Q: What does hybrid DFT (HSE06) give for HfSnO4 (Cmmm) (temperature: 300)?
A: The lattice thermal conductivity in its best direction at 300 K by the Boltzmann equation in HSE06 is 47.93 W/(m K), the mean lattice thermal conductivity with one isotope of each element at 300 K by the Boltzmann equation in HSE06 is 34.36 W/(m K), the share of the heat-carrying phonons' scattering that is by four-phonon collisions at 300 K by the Boltzmann equation in HSE06 is 3.4 %, the free path beyond which half of the heat is carried at 300 K by the Boltzmann equation in HSE06 is 78.5 nm, the lattice thermal conductivity along a at 300 K by the Boltzmann equation in HSE06 is 25.48 W/(m K) and the lattice thermal conductivity along b at 300 K by the Boltzmann equation in HSE06 is 27.75 W/(m K).

Task: estimate the hybrid DFT (HSE06) result for Cu4GeO4 (I41/a) (temperature: 300).
Answer: lattice thermal conductivity in its best direction at 300 K by the Boltzmann equation in HSE06 5.62 W/(m K), mean lattice thermal conductivity with one isotope of each element at 300 K by the Boltzmann equation in HSE06 4.14 W/(m K), share of the heat-carrying phonons' scattering that is by four-phonon collisions at 300 K by the Boltzmann equation in HSE06 15.6 %, free path beyond which half of the heat is carried at 300 K by the Boltzmann equation in HSE06 27.6 nm, lattice thermal conductivity along a at 300 K by the Boltzmann equation in HSE06 5.62 W/(m K) and lattice thermal conductivity along b at 300 K by the Boltzmann equation in HSE06 5.62 W/(m K)

Task: estimate the hybrid DFT (HSE06) result for Pb2CuGaO4 (P21/c) (temperature: 300).
Answer: lattice thermal conductivity in its best direction at 300 K by the Boltzmann equation in HSE06 1.10 W/(m K), mean lattice thermal conductivity with one isotope of each element at 300 K by the Boltzmann equation in HSE06 0.82 W/(m K), share of the heat-carrying phonons' scattering that is by four-phonon collisions at 300 K by the Boltzmann equation in HSE06 20.4 %, free path beyond which half of the heat is carried at 300 K by the Boltzmann equation in HSE06 11.3 nm, lattice thermal conductivity along a at 300 K by the Boltzmann equation in HSE06 0.96 W/(m K) and lattice thermal conductivity along b at 300 K by the Boltzmann equation in HSE06 0.83 W/(m K)

Task: estimate the hybrid DFT (HSE06) result for AlSb (temperature: 300).
Answer: lattice thermal conductivity in its best direction at 300 K by the Boltzmann equation in HSE06 60.69 W/(m K), mean lattice thermal conductivity with one isotope of each element at 300 K by the Boltzmann equation in HSE06 63.97 W/(m K), share of the heat-carrying phonons' scattering that is by four-phonon collisions at 300 K by the Boltzmann equation in HSE06 22.7 %, free path beyond which half of the heat is carried at 300 K by the Boltzmann equation in HSE06 340.6 nm, lattice thermal conductivity along a at 300 K by the Boltzmann equation in HSE06 60.69 W/(m K) and lattice thermal conductivity along b at 300 K by the Boltzmann equation in HSE06 60.69 W/(m K)
When it is measured, the thermal conductivity is 0.57 W/(cm K) (300 K, lattice part).

Q: What does hybrid DFT (HSE06) give for BeBPS (R3m) (temperature: 300)?
A: The lattice thermal conductivity in its best direction at 300 K by the Boltzmann equation in HSE06 is 256.57 W/(m K), the mean lattice thermal conductivity with one isotope of each element at 300 K by the Boltzmann equation in HSE06 is 259.96 W/(m K), the share of the heat-carrying phonons' scattering that is by four-phonon collisions at 300 K by the Boltzmann equation in HSE06 is 3.7 %, the free path beyond which half of the heat is carried at 300 K by the Boltzmann equation in HSE06 is 479.0 nm, the lattice thermal conductivity along a at 300 K by the Boltzmann equation in HSE06 is 256.57 W/(m K) and the lattice thermal conductivity along b at 300 K by the Boltzmann equation in HSE06 is 256.57 W/(m K).

Task: estimate the hybrid DFT (HSE06) result for AlGeO3 (P-31m) (temperature: 300).
Answer: lattice thermal conductivity in its best direction at 300 K by the Boltzmann equation in HSE06 50.54 W/(m K), mean lattice thermal conductivity with one isotope of each element at 300 K by the Boltzmann equation in HSE06 46.64 W/(m K), share of the heat-carrying phonons' scattering that is by four-phonon collisions at 300 K by the Boltzmann equation in HSE06 1.8 %, free path beyond which half of the heat is carried at 300 K by the Boltzmann equation in HSE06 217.6 nm, lattice thermal conductivity along a at 300 K by the Boltzmann equation in HSE06 50.54 W/(m K) and lattice thermal conductivity along b at 300 K by the Boltzmann equation in HSE06 50.54 W/(m K)

Q: What does hybrid DFT (HSE06) give for Ba2SrAg3Cu3Si3Te12 (P1) (temperature: 300)?
A: The lattice thermal conductivity in its best direction at 300 K by the Boltzmann equation in HSE06 is 0.43 W/(m K), the mean lattice thermal conductivity with one isotope of each element at 300 K by the Boltzmann equation in HSE06 is 0.41 W/(m K), the share of the heat-carrying phonons' scattering that is by four-phonon collisions at 300 K by the Boltzmann equation in HSE06 is 15.2 %, the free path beyond which half of the heat is carried at 300 K by the Boltzmann equation in HSE06 is 24.8 nm, the lattice thermal conductivity along a at 300 K by the Boltzmann equation in HSE06 is 0.43 W/(m K) and the lattice thermal conductivity along b at 300 K by the Boltzmann equation in HSE06 is 0.40 W/(m K).

Task: estimate the hybrid DFT (HSE06) result for Li2AgTaTe4 (P-42m).
Answer: lattice thermal conductivity in its best direction at 300 K by the Boltzmann equation in HSE06 3.49 W/(m K)